Computed values

- diamond cubic Si, vanadium interstitial defect adjacent to a substitutional gold atom, charge +2, spin 1, about C2v symmetry, nucleus: Si with 4 Si at 2.34 to 2.35 Å, 4.8 Å from the atom with the most spin, mean of 2 alike: PBEsol on HSE06 geometries atomic spin population (Voronoi partitioning) 0.021 electrons
- amorphous In-Ga-Zn oxide (In:Ga:Zn = 3:2:1), In atom (bonded to 5 O; 2.73 Å from the defect) at interstitial H (charge +1; as a hydroxyl; nearest metals Ga at 2.5 Å, In at 2.6 Å, In at 2.7 Å, In at 2.8 Å and In at 2.8 Å): HSE06 on r²SCAN geometries (remark: such values missed their lab check, which had only other elements; a learned potential made the glass; the sign means little, as η is near 1) nuclear quadrupole interaction constant C_Q(¹¹⁵In) 228 MHz
- Cl at the Σ5 symmetric tilt grain boundary with [001] tilt axis and (210) GB plane in bcc W, solute coverage of one atom per 0.90 nm²: r2SCAN meta-GGA (remark: not checked against measurements; the fracture surfaces are metastable) segregation energy to the free surface, referenced to a substitutional solute in bulk W, without solute migration to another surface site after cleavage (negative favours segregation) -7.80 eV
- hexagonal La2O3, hydrogen interstitial defect adjacent to a strontium substitutional on lanthanum, charge state -1, total spin 1/2, point group approx. Cs: PBEsol on HSE06 geometries (remark: this charge is never the stable one) integrated spin density summed over all H sites 0.55 electrons, integrated spin density summed over all La sites 0.03 electrons, integrated spin density summed over all O sites 0.42 electrons, integrated spin density summed over all Sr sites 0.00 electrons
- amorphous indium-gallium oxide (1:5 In:Ga), O atom (bonded to 1 In and 2 Ga at 1.81 to 2.08 Å), defect-free, melt-quenched sample 8: r²SCAN with semicore states (remark: such values missed their lab check; a learned potential made the glass) C_Q (e²qQ/h) of ¹⁷O 6.10 MHz
- HfSiO4 (I41/amd), Si on Hf's site next to Si on Hf's site, in its lowest form at each charge: HSEsol (remark: not checked against measurements) (+/0) donor level above the valence band 0.47 eV, pressure coefficient of ε(+1/0) − EV -130 meV/GPa, ∂(E_CBM − ε(+1/0))/∂P 153 meV/GPa
- amorphous indium-zinc oxide (2:1 In:Zn), In atom (bonded to 6 O; 3.74 Å from the defect) at two interstitial H from a split H2 (charge 0; as one H on metal and a hydroxyl; the metals nearest to either H are Zn at 1.6 Å, Zn at 2.4 Å, In at 2.5 Å, Zn at 2.6 Å and In at 2.7 Å): r2SCAN meta-GGA (remark: such values missed their lab check, which had only other elements; a learned potential made the glass) nuclear quadrupole interaction constant C_Q(¹¹⁵In) 148 MHz, η (EFG) 0.86
- monoclinic HfO2 (P21/c), tantalum substitutional on hafnium adjacent to a strontium substitutional on hafnium, charge 0, spin 1/2, about C1 symmetry, nucleus: O with 2 Hf at 2.03 to 2.09 Å, 1 O at 2.08 Å and 1 Sr at 2.37 Å, with the most spin: r²SCAN on HSE06 geometries CQ(¹⁷O) -8.14 MHz, atomic spin population (Voronoi partitioning) 0.520 electrons
- gas-phase ligand exchange between AlH2(C2H5) and SiH4 to form AlH3 and SiH3CH2CH3: PBE0-D3(BJ)//ωB97X-D3(BJ) (remark: not checked against measurements) enthalpy of reaction at 298 K -3.3 kJ mol⁻¹
- corundum (Al2O3), fluorine substitutional on oxygen adjacent to a carbon substitutional on oxygen, charge +1, spin 1, about C1 symmetry, nucleus: O with 4 Al at 1.86 to 2.09 Å, 2.56 Å from the atom with the most spin: PBEsol on HSE06 geometries (remark: the ground state is unsure) ¹⁷O isotropic hyperfine coupling constant -16.1 MHz, uniaxial hyperfine constant b of the oxygen-17 nucleus (A∥ = a + 2b) -6.16 MHz, CQ(¹⁷O) 2.49 MHz, atomic spin population (Voronoi partitioning) 0.078 electrons
- O-transfer step from adsorbed CCHCHCO to the Pt(111) surface, CCHCHCO* → CCHCHC* + O*: harmonic transition-state theory on r²SCAN+rVV10//rev-vdW-DF2 (remark: the same calculation in rev-vdW-DF2 missed its lab check on barriers) log10 of the forward rate coefficient in s⁻¹ at 200 °C -13.1, log10 of the forward rate coefficient in s⁻¹ at 300 °C -8.6, log10 of the forward rate coefficient in s⁻¹ at 400 °C -5.5, log10(k_rev/s⁻¹) at 300 °C, per site at unit coverages -4.1
- β-Si3N4(10-10) with 4.5 NH2 and 4.5 NH per nm², recoil ejection of N from the surface, kick along the outward normal to the N atom, which has 3 N-Si bonds to the surface and lies 2.70 Å below the highest atom, 1.32 nm² cell at 0 K, one trajectory after a recoil of 17.59 eV: r²SCAN molecular dynamics atomic-sphere-projected spin magnetic moment of the nitrogen at 47.71 fs into the trajectory 1.83 μ_B, atomic-sphere-projected spin magnetic moment of the nitrogen at 59.71 fs into the trajectory 1.90 μ_B, atomic-sphere-projected spin magnetic moment of the nitrogen at 71.71 fs into the trajectory 1.92 μ_B
- amorphous 2:1:3 indium-gallium-zinc oxide, O atom (bonded to 2 In and 1 Zn at 1.94 to 2.17 Å), defect-free, melt-quenched sample 4: LAK on r²SCAN geometries (remark: such values missed their lab check; a learned potential made the glass) C_Q (e²qQ/h) of ¹⁷O 3.03 MHz
- amorphous Hf2Si2O5N2, one Ar atom, at one cell's lowest site, centred 2.61 Å from the nearest atom of the undisturbed glass, closest contact Ar to O 2.81 Å: r²SCAN on r²SCAN+rVV10 geometries (remark: not checked against measurements; a learned potential made the glass) ΔE_sol (free gas → dissolved state, negative if exothermic) 0.46 eV
- elementary step Si(CH3)(CHCH2)* → SiCHCH2* + CH3* over Al/Cu-terminated CuAl2(101) (θ phase): harmonic transition-state theory on rev-vdW-DF2 (remark: this method missed its lab check on barriers) log10(k_rev/s⁻¹) at 300 °C, per site at unit coverages 3.4
- Mo(NH2)Cl5* dissociation to MoCl5* + NH2* on β-Mo2N(001) (Mo/N termination): RPBE//rev-vdW-DF2 (remark: this method puts whole depositions too far uphill) reaction energy for separately adsorbed reactants and products -1.94 eV
- quartz (SiO2) (P3221), lithium interstitial defect adjacent to a boron substitutional on silicon, charge -1, spin 1/2, about C1 symmetry, nucleus: Li with 3 O at 1.86 to 2.09 Å, 1 B at 2.42 Å and 1 Si at 2.60 Å, part of the defect, 2.6 Å from the atom with the most spin: PBEsol on HSE06 geometries (remark: this charge is never the stable one) ⁷Li isotropic hyperfine coupling constant 43.6 MHz, axial component b of the ⁷Li hyperfine tensor (A∥ = A_iso + 2b) 3.76 MHz, ⁷Li quadrupole coupling constant (QCC) 0.14 MHz, atomic spin population (Voronoi partitioning) 0.177 electrons
- Ruddlesden–Popper (RP) compound Ba5Ti4O13, stress-free, space group Fmm2, the ideal Ruddlesden-Popper cell's axes a ≤ b: r²SCAN+rVV10 a-axis lattice constant 4.017 Å, lattice constant b 4.017 Å, cell length c 37.038 Å, V/f.u. 298.90 Å3
- clean wz-ZnO(10-10) surface, ordered monolayer of the thiol C2H6S (R-SH → RS* + H*, R = ethyl, H* on a surface anion), 2.98 molecules/nm², 1 per cell: BEEF-vdW on rev-vdW-DF2 geometries (remark: this kind of calculation missed its lab check; such changes were mostly too negative) work function change upon coating (vacuum level shift, no band bending) -1.02 eV
- bare Ru(0001), Pt atom (bonded to 4 C, and to 3 Ru of the surface) of intact adsorbed Pt(MeCp)Me3, coverage 0.99 per nm²: r²SCAN ΔSCF on r²SCAN+rVV10 geometries (remark: its lab check passed, but had no case like this; partly dissociated, with a bond stretched by over 18%; its calibration, in a metal, may not carry over; at best metastable, as a reacted form is lower; less sure for a transition metal in a compound) Pt 4f7/2 BE (vs. EF, one-point calibration to experiment) 72.32 eV
- Sb monomer at a close-packed step on Rh(100): transition-state theory on PBEsol (remark: the same calculation in r2SCAN+rVV10 missed its lab check on barriers) Γ_hop per path on the terrace at 25 °C 3.8e-06 s⁻¹, Γ_hop per path on the terrace at 100 °C 0.015 s⁻¹, Γ_hop per path on the terrace at 250 °C 180 s⁻¹, Γ_hop per path on the terrace at 400 °C 34000 s⁻¹
- titanium carbide TiC (Fm-3m), Sb solute, element-rich limits at μi = μi(pure element) or where a vacancy formation energy reaches zero, other compounds neglected: optB86b-vdW on r²SCAN geometries (remark: the same calculation in r2SCAN missed its lab check; this route is in doubt) Q (V_Ti mechanism, equilibrium, Ti-rich, from the most stable site) 9.10 eV, equilibrium Ea for Ti-vacancy-assisted diffusion from the ground-state site, C-rich 7.76 eV
- cubic GaAs, hydrogen interstitial defect adjacent to a gallium-on-arsenic antisite, most favourable atomic arrangement for each defect charge: r2SCAN meta-GGA charge-state -1 relaxation volume, Fermi level pinned to the valence band edge 11.0 Å3, relaxation volume of the defect with charge -1, electron chemical potential at the CBM -6.8 Å3, min. slope of formation energy vs. (001) biaxial tensile strain across orientational variants of the defect, q = -1, EF = VBM -61 meV/%, (dE_f/dε_∥)_max over orientations, (001) biaxial strain, tension positive, q = -1, EF = E_VBM -55 meV/%, strain sensitivity of the defect formation energy under [110] uniaxial tensile stress, signed minimum over orientations (q = -1, Fermi level at VBM) -32 meV/%, max. dE_f/dε over orientations (uniaxial stress ∥ [110], tensile ε > 0, q = -1, EF = E_VBM) -23 meV/%
- a regular Si-Si bond with added H and F near the interface of SiO2 on Si(001) (model 2), 1.9 Å into the Si from interface 1: r2SCAN meta-GGA (remark: one site in one model; this method missed its lab check) r(Si-H) at charge 0 1.466 Å, harmonic Si-H bond-stretching frequency, q = 0 2347 cm⁻¹, anharmonic Si-H stretch LVM frequency, charge state 0 2295 cm⁻¹, harmonic Si–deuterium stretch wavenumber, q = 0 1688 cm⁻¹, anharmonic Si-deuterium stretching vibrational frequency in the 0 charge state 1662 cm⁻¹
- bare RuO2(110), ordered monolayer of the amine C6H7N (R-NH2 → RNH2*, R = phenyl): r²SCAN+rVV10 on rev-vdW-DF2 geometries (remark: not checked against measurements; r2SCAN+rVV10's magnetism here may be an artefact; a small difference, which magnifies errors; at one density or more, without spin, though the layer may be magnetic) differential reaction energy per molecule from 2.55 to 3.40 molecules/nm² (negative = favorable) -1.5 eV, differential reaction energy per molecule from 3.40 to 5.10 molecules/nm² (negative = favorable) -0.4 eV
- Ga2O3 (amorphous), O atom (neighbours Ga at 1.84 Å (which has 3 O), Ga at 1.88 Å (5 O), Ga at 1.98 Å (3 O); 2.39 Å from the defect) at an O vacancy with one H 3.4 Å away (charge 0; as H on metal; the missing O was bonded to 3 Ga; the metals nearest to the vacant site are Ga at 2.2 Å, Ga at 2.4 Å, Ga at 2.6 Å, Ga at 3.1 Å and Ga at 3.3 Å): LAK on r²SCAN geometries (remark: not checked against measurements; a learned potential made the glass; this form is never the stable one in HSE06) oxygen-17 isotropic hyperfine coupling (HFC) -89.0 MHz, ¹⁷O hyperfine coupling Axx (smallest-magnitude principal value) -79.0 MHz, principal ¹⁷O hyperfine coupling constant of intermediate magnitude -79.0 MHz, largest-magnitude principal value of the ¹⁷O hyperfine tensor -109 MHz
- the gas-phase protolysis MoHCp(CO)3 + HCl → MoCpCl(CO)3 + H2: transition-state theory with Eckart tunneling on PBE0-D3(BJ)//ωB97X-D3(BJ) (remark: the same calculation in ωB97M-V missed its lab check on rates) decadic logarithm of the reaction rate constant in cm³ per molecule per second at 100 °C in the high-pressure limit -33.1, decadic logarithm of the reaction rate constant in cm³ per molecule per second at 200 °C in the high-pressure limit -28.8, decadic logarithm of the reaction rate constant in cm³ per molecule per second at 300 °C in the high-pressure limit -25.9, decadic logarithm of the reaction rate constant in cm³ per molecule per second at 400 °C in the high-pressure limit -23.9
- amorphous gallium-zinc oxide (1:5 Ga:Zn), Ga atom (bonded to 4 O and 1 H; to 4 O without the defect; 1.84 Å from the defect) at an O vacancy holding one H (charge -1; as H on metal; the missing O was bonded to 1 Ga and 3 Zn; nearest metals Ga at 1.6 Å, Zn at 1.8 Å, Zn at 2.1 Å, Zn at 2.7 Å and Ga at 3.2 Å): HSE06 on r²SCAN geometries (remark: such values missed their lab check; a learned potential made the glass; metals trap two of the electrons, and in HSE06 such forms are almost never as stable as charge +1) ⁷¹Ga quadrupole coupling constant (C_Q) -6.4 MHz
- amorphous 5:1:6 indium-gallium-zinc oxide, H atom (neighbours Zn at 1.73 Å (which has 3 O), In at 2.06 Å (5 O); nearest O at 2.51 and 2.67 Å) at an O vacancy holding one H (charge 0; as H on metal; the missing O was bonded to 2 In and 2 Zn; nearest metals Zn at 1.9 Å, In at 2.0 Å, In at 2.0 Å, Zn at 2.3 Å and Zn at 3.1 Å): r2SCAN meta-GGA (remark: not checked against measurements; a learned potential made the glass; it may ionize in a larger cell; this form is never the stable one in HSE06) ¹H isotropic hyperfine coupling constant 99 MHz, principal value of A(¹H) with the smallest magnitude 96.0 MHz, principal value of A(¹H) with the second-largest magnitude 97.0 MHz, largest-magnitude principal value of the ¹H hyperfine tensor 106 MHz
- Mo (Im-3m), pair of substitutional Cu and Cl atoms on the Mo sublattice, supercell size: 108 sites: RPBE on rescaled r²SCAN geometries (remark: not checked against measurements; only an order of magnitude, with no vibrational entropy) log10 of the equilibrium association constant K = [XY]/([X][Y]) in dilute solution at 100 °C (pair and free-solute concentrations per host atom) 4.9, log10 of the equilibrium association constant K = [XY]/([X][Y]) in dilute solution at 400 °C (pair and free-solute concentrations per host atom) 2.8
- amorphous gallium-zinc oxide (1:2 Ga:Zn), O atom (bonded to 4 Zn; 3.25 Å from the defect) at an O vacancy (charge 0; the missing O was bonded to 4 Zn; nearest metals Zn at 1.7 Å, Zn at 1.8 Å, Zn at 2.0 Å, Zn at 3.1 Å and Zn at 3.3 Å): HSE06 on r²SCAN geometries (remark: such values missed their lab check; a learned potential made the glass) C_Q (e²qQ/h) of ¹⁷O -1.56 MHz
- NbB2 (P6/mmm), Ir on Nb's site: optB86b-vdW on r²SCAN geometries (remark: not checked against measurements) solution energy of Ir relative to bulk Ir and bulk Nb 3.50 eV